Simulation summary

trigonal As<sub>6</sub>Ga<sub>5</sub>In (space group P3m1, trigonal) | r2SCAN meta-GGA | calculated band gap: 0.47 eV
cubic Be<sub>3</sub>CdS<sub>4</sub> (space group P-43m, cubic) | r2SCAN meta-GGA | highest Γ-point phonon frequency of the simulation cell: 559.9 cm⁻¹ | enthalpy of mixing ΔH<sub>mix</sub> from the F-43m end members CdS and BeS: 109.3 meV/atom